Simulation summary

We ran HSE on HfInLi₂Zn₂ (space group I4/mmm) and found that its calculated bandgap is 0.00 eV.
When Cl₂PtS₂ (space group C2/m) (+1.6% uniaxial deformation along [010]) is calculated with vdW-DF-cx, the calculated bandgap is 0.75 eV.
We ran r2SCAN+rVV10 on Ga₃O₇V (space group R3m) (under biaxial strain of +1% in the (112̄0) plane) and found that its calculated bandgap is 3.70 eV.
We ran Hartree-Fock on Ba₂GeO₄ (space group I4/mmm) and found that its calculated bandgap is 12.73 eV.
We ran r²SCAN on Ga₄NbZr (space group F4̄3m) and found that its calculated bandgap is 0.00 eV.
We ran RS-DDH on AsMgNa (space group P4/nmm) and found that its calculated bandgap is 1.79 eV.
When KNaTe (space group P6̄2m) is calculated with PBE0-1/3+SOC, the calculated bandgap is 3.47 eV.
We ran HSE on Al₄As₄InSb (space group Imm2) and found that its calculated bandgap is 1.65 eV.
We ran GGA-PBEsol on NiRuW₂ (space group Pmm2) (+2% [001] uniaxial strain, lateral dimensions fixed) and found that its calculated bandgap is 0.00 eV.
When CdS₄TeZn₄ (space group R3m) is calculated with HSE, the calculated bandgap is 1.01 eV.
We ran HSE on As₅GaIn₄ (space group I4̄) and found that its calculated bandgap is 0.53 eV. Measurements on Ga0.2In0.8As (alloy, F-43m) find a band gap of 0.51 eV (film, 300 K, direct; epitaxial single crystal on (100) GaAs, n = 1e17-1e18 cm-3, electroreflectance).
When AsGa₃InSb₃ (space group Cm) (P = 3 GPa) is calculated with HISS+SOC, the calculated bandgap is 0.00 eV.
We ran HSE on In₂N₄ScY (space group R3̄m) (-0.8% uniaxial deformation along [0001]) and found that its calculated bandgap is 3.13 eV.
We ran HSE on C₃Mo₃Ti₂W (space group P3m1) and found that its calculated bandgap is 0.00 eV.
When Fe₂MnSn (space group Fm3̄m) is calculated with HSE (remark: not the ground state), the calculated bandgap is 0.00 eV.
When InN (under +5.4% shear between [11̄00] and [112̄0]) is calculated with r²SCAN, the calculated bandgap is 0.00 eV. Measurements on unstrained InN (P63mc) find a band gap of 0.69 eV.
We ran HISS on MoNZr (space group Pmn2₁) and found that its calculated bandgap is 0.00 eV.
When PdIr2Si2 (space group P-3m1) is calculated with WC, the calculated bandgap is 0.00 eV.
When CaFHO (space group R3m) (under biaxial strain of -0.8% in the (0001) plane) is calculated with HSE, the calculated bandgap is 6.75 eV.
When anti-ThCr2Si2-type BiLa₂O₂ is calculated with r²SCAN, the calculated bandgap is 0.00 eV.
When GeSi4C4Sn (space group I-4) is calculated with HSE, the calculated bandgap is 1.73 eV.
When AlRuAs (space group P4/nmm) (on the lattice of MgRuAs) is calculated with HSE, the calculated bandgap is 0.00 eV.
We ran HSE on CuIn₂O₄ (space group P4/ncc) (remark: not the ground state) and found that its calculated bandgap is 1.57 eV.
We ran HSE06+D3(BJ) on AsHgISr (space group R3̄m) and found that its calculated bandgap is 0.18 eV.